Computed values

BaSrGeAs₂ in P2₁, monoclinic; mBEEF (remark: doubtful: it includes the strain energy of another functional's geometry); ΔE_mix vs. P21/c Ba₂GeAs₂ and P21/c Sr₂GeAs₂: 7.662 meV/atom
Ba7SrGe4As8 in P1; HSEsol (remark: doubtful: it includes the strain energy of another functional's geometry); ΔE_mix vs. P21/c Ba₂GeAs₂ and P21/c Sr₂GeAs₂: 1.744 meV/atom